Simulation summary

crystal; symmetry; theory; result
monoclinic Nb₃ErC₄; P2/c; r²SCAN; ΔEf -0.6 eV atom⁻¹
tetragonal HfMnN₂; I4₁/amd; r²SCAN; ΔEf -1.3 eV atom⁻¹
tetragonal Cu₂O₂S; I-4; r²SCAN+D4; magnetization M 0.0 μB per atom
orthorhombic AlC₂N₃Te; Pmmn; r²SCAN; electronic part of the relative permittivity (εel) 4.19